Computed values

| Formula | Symmetry | System | Functional | Remark | Result |
|---|---|---|---|---|---|
| bare Mo(110) following bromine adsorption, 7.2 × 10¹⁴ cm⁻² Br added | - | 0.84 nm² supercell | rev-vdW-DF2//r²SCAN+rVV10 | r2SCAN+rVV10 missed its lab check on level shifts | work function Φ 4.43 eV; ΔΦ relative to the unmodified surface -0.34 eV |
| cubic RuAl | Pm-3m | freestanding (100) thin film (t = 0.75 nm), 5-atomic-layer slab, Al termination on both surfaces, ordered O overlayer adsorbed on the upper one at a coverage of 5.6 atoms/nm² | r²SCAN | this method missed its lab check on elements' work functions | average work function of the top and bottom surfaces 3.88 eV |
| NiSi2 | Fm-3m | free-standing 1.71 nm thick (110) film, 9 atomic layers | r²SCAN | this method missed its lab check on elements' work functions | work function 4.64 eV |
| pseudomorphic Fe on Ag(100) | - | 2 monolayers | r²SCAN+rVV10 | - | work function Φ 3.78 eV; closest film–substrate contact to Ag, first film layer 2.76 angstrom; Bader charge per atom in the first layer 0.13 e; size of the outermost atomic layer's Hirshfeld spin moment, per atom 3.14 μB; surface d-band center vs. E_F, top layer -1.32 eV |
| an adlayer of atomic H on Al/Sc-terminated Al3Sc(111) | - | 1.16 nm² cell | rev-vdW-DF2 | - | work function for an areal density of 10.3 adsorbates per nm² 4.08 eV; average net Bader charge on each adsorbate at 10.3 nm^-2 -0.83 e; work function for an areal density of 13.8 adsorbates per nm² 4.25 eV; average net Bader charge on each adsorbate at 13.8 nm^-2 -0.77 e; work function for an areal density of 17.2 adsorbates per nm² 4.11 eV; work function for an areal density of 23.2 adsorbates per nm² 4.47 eV |
| RuSi | Pm-3m | free-standing 0.44 nm thick (100) film, 3 atomic layers, both faces Si-terminated | RPBE on rescaled r²SCAN geometries | this method missed its lab check on elements' work functions | work function 5.03 eV |
| cubic CoSi2 | Fm-3m | freestanding (100) thin film (t = 3.1 nm), 23 atomic layers, symmetric Si termination | r²SCAN | this method missed its lab check on elements' work functions | work function 4.81 eV |
| lone sodium atom on a free-standing one-layer 1T-TiS2 membrane with two S vacancies, one in each face and as near each other as possible | - | adatom at its adsorption site, supercell with 46 sheet atoms | r²SCAN+rVV10 | - | work function on the adatom side of the sheet 5.50 eV |
| bare Ru(0001) surface | - | inhibitor layer of iodoethane (bound by EtI → C2H4* + I* + ½ H2), in-plane cell area 1.57 nm², areal density of 0.6 molecules/nm² | r²SCAN+rVV10 | the first product reacted further | work function Φ 4.60 eV |
| C6H6 adlayer on Mo/Si-terminated t-MoSi2(110) | - | supercell area of 1.61 nm² | rev-vdW-DF2 | - | work function for an areal density of 0.6 adsorbates per nm² 4.13 eV; average net Bader charge on each adsorbate at 0.6 nm^-2 -0.05 e; work function for an areal density of 1.2 adsorbates per nm² 3.92 eV; average net Bader charge on each adsorbate at 1.2 nm^-2 -0.07 e; work function for an areal density of 1.9 adsorbates per nm² 3.79 eV; average net Bader charge on each adsorbate at 1.9 nm^-2 -0.09 e |
| tetragonal CuAl2 | I4/mcm | freestanding [100]-oriented nanowire, 0.43 nm in diameter,, 6 atoms per unit cell, composition Al4Cu2 | PBEsol on rescaled r²SCAN geometries | this method missed its lab check on elements' work functions; partly reconstructed from the ideal cut | work function 4.39 eV |
| cobalt adatom layer on the CoAl(110) surface exposing both aluminum and cobalt | - | supercell area of 0.91 nm² | rev-vdW-DF2 | the program warned about an electronic state | work function for an areal density of 1.1 adsorbates per nm² 4.61 eV; average net Bader charge on each adsorbate at 1.1 nm^-2 -0.37 e |
| pseudomorphic Zr/Hf(0001) | - | 1 ML thick | r²SCAN+rVV10 | the slab's magnetism may be an artefact | work function Φ 4.13 eV; closest film–substrate contact to Hf, first film layer 3.06 angstrom; size of the outermost atomic layer's Hirshfeld spin moment, per atom 0.98 μB; surface d-band center vs. E_F, top layer 1.47 eV |
| pseudomorphic Mg/Ti(0001) | - | 2 ML | r²SCAN+rVV10 | the slab's magnetism may be an artefact | work function Φ 4.10 eV; closest film–substrate contact to Ti, first film layer 3.08 angstrom; size of the outermost atomic layer's Hirshfeld spin moment, per atom 0.00 μB |
| Ag | Fm-3m | free-standing 0.41 nm thick (100) film, 2 atomic layers | RPBE on rescaled r²SCAN geometries | this method missed its lab check on elements' work functions | work function 4.25 eV |
| CH3C overlayer on TiN(100) with both N and Ti exposed | - | supercell area of 1.07 nm² | rev-vdW-DF2 | - | work function for an areal density of 0.9 adsorbates per nm² 3.26 eV; average net Bader charge on each adsorbate at 0.9 nm^-2 -0.24 e; work function for an areal density of 1.9 adsorbates per nm² 3.33 eV; average net Bader charge on each adsorbate at 1.9 nm^-2 -0.25 e; work function for an areal density of 3.7 adsorbates per nm² 3.37 eV; average net Bader charge on each adsorbate at 3.7 nm^-2 -0.23 e |